tetragonal Mg2Mn2N [P4/mmm, tetragonal] was studied in TPSS, where its net magnetization equals 0.00 μB/atom.

An ultrathin sheet of VSeTe (+1.5% in-plane uniaxial strain perpendicular to the shortest lattice vector) was studied in DFT-LDA, where its net magnetization equals 0.18 μB/atom.

As measured, CoPd (phase not stated) has a saturation moment per atom of 1.16 μB. rhombohedral CoPd [R-3m, rhombohedral] was studied in DFT-LDA, where its net magnetization equals 1.08 μB/atom.

orthorhombic MnCoNi2 [Pmmm, orthorhombic] (+0.5% uniaxial deformation along [100]) was studied in GGA-PBEsol, where its net magnetization equals 0.00 μB/atom.